Calculated properties

r2SCAN predicts that HfSiC2 (P3m1) has a direction-averaged hole mass m_h (harmonic mean) of 0.933 m0.